DFT results

crystal; system; functional; remark; result
Si0.5Ge0.5(100) with Si–Ge dimers each carrying OH on the Si and H on the Ge, the OH alternating sides along the row; reaction MoF6 → MoF6* (in which the surface's Si-Ge bond parts), simulation cell cross-section 1.22 nm²; r2SCAN+rVV10; "its electronic state is in doubt; one random arrangement of the alloy"; lower limit of the transition-state imaginary frequency 123 cm-1
model of the native oxide film on cobalt, wurtzite CoO(0001) with bridging OH at a surface density of 5.7 nm⁻²; "reaction C4H9O3P* + H* + H2O → BuPO3H2 + OH* at a full inhibitor layer of butylphosphonic acid (bound by BuPO3H2 → PC4H10O3* + H*; 2.8 per nm²), simulation cell cross-section 1.40 nm²"; r2SCAN+rVV10; an unconfirmed saddle; lower limit of the transition-state imaginary frequency 73 cm-1
2×1-reconstructed Si(100) with both atoms of each dimer terminated by one H apiece; "reaction MoO2(acac)2 → MoO2(acac)* + acac* (opening one of the surface's Si-Si bonds; MoO2(acac)2 = bis(acetylacetonato)dioxomolybdenum), simulation cell cross-section 2.36 nm²"; r2SCAN+rVV10; an unconfirmed saddle; lower limit of the transition-state imaginary frequency 71 cm-1
bare W(110) slab; "reaction C9H13O3Si* + H2 → SiPh(OMe)3 + H* at a full inhibitor layer of trimethoxy(phenyl)silane (bound by SiPh(OMe)3 → SiC9H13O3* + ½ H2; 1.3 per nm²), simulation cell cross-section 1.48 nm²"; r2SCAN+rVV10; some of the layer's molecules broke further as it was packed; "lower limit of the transition-state imaginary frequency 523 cm-1; ZPE contribution to the energy of the transition state measured from the separated reactants 0.06 eV"
bare Pt(111) slab; "reaction Ru(acac)3 → C15H20O6Ru* + H* (by C-H scission; Ru(acac)3 = tris(acetylacetonato)ruthenium), simulation cell cross-section 1.67 nm²"; r2SCAN+rVV10; -; "lower limit of the transition-state imaginary frequency 847 cm-1; ZPE contribution to the energy of the transition state measured from the separated reactants -0.18 eV"
bare amorphous HfO2; reaction Mo(PhEt)2 → Mo(PhEt)* + PhEt (Mo(PhEt)2 = bis(ethylbenzene)molybdenum), 1.19 nm² cell; r2SCAN+rVV10; "an unconfirmed saddle; one patch of a glass that a learned potential made"; "lower limit of the transition-state imaginary frequency 66 cm-1; ZPE contribution to the energy of the transition state measured from the separated reactants 0.02 eV"
amorphous MoO3 with 4.1 OH per nm² (a model of molybdenum's native oxide); "reaction C6H11* + H2O → C6H12O + H* at a full inhibitor layer of 3-hexyne (bound by hexyne + H* → C6H11*; 2.7 per nm²), 1.46 nm² cell"; r2SCAN+rVV10; "an unconfirmed saddle; one patch of a glass that a learned potential made"; lower limit of the transition-state imaginary frequency 42 cm-1
bare Co(0001) slab; "reaction C5H7O2* + H2O → Hacac + OH* at a full inhibitor layer of acetylacetone (enol) (bound by Hacac → C5H7O2* + ½ H2; 2.7 per nm²), simulation cell cross-section 1.47 nm²"; r2SCAN+rVV10; -; "lower limit of the transition-state imaginary frequency 860 cm-1; ZPE contribution to the energy of the transition state measured from the separated reactants -0.03 eV"
amorphous Si3N4 bearing 4.3 fluorine atoms and 4.3 NH groups per square nanometer; reaction N-H* + Mo(PhEt)2 → N-Mo(PhEt)(PhEt·H)* (Mo(PhEt)2 = bis(ethylbenzene)molybdenum), simulation cell cross-section 1.16 nm²; r2SCAN+rVV10; "one patch of a glass that a learned potential made; the slab has a lower form"; lower limit of the transition-state imaginary frequency 1257 cm-1
α-cristobalite SiO2(101) with 4.9 Cl per nm²; reaction Mo(PhEt)2 → Mo(PhEt)* + PhEt (Mo(PhEt)2 = bis(ethylbenzene)molybdenum), 1.63 nm² cell; r2SCAN+rVV10; -; "lower limit of the transition-state imaginary frequency 49 cm-1; ZPE contribution to the energy of the transition state measured from the separated reactants 0.02 eV"
bare Mo(110) slab; "reaction C11H19O2* + H2 → Hthd + H* at a full inhibitor layer of 2,2,6,6-tetramethyl-3,5-heptanedione (enol) (bound by Hthd → C11H19O2* + ½ H2; 1.3 per nm²), simulation cell cross-section 1.54 nm²"; r2SCAN+rVV10; -; "lower limit of the transition-state imaginary frequency 1379 cm-1; ZPE contribution to the energy of the transition state measured from the separated reactants 0.02 eV"
bare Cu(111); "reaction C5H9O2* → C4H9* + CO2 at a full inhibitor layer of pivalic acid (bound by tBuCOOH → C5H9O2* + ½ H2; 3.4 per nm²), 1.48 nm² cell"; r2SCAN+rVV10; -; lower limit of the transition-state imaginary frequency 50 cm-1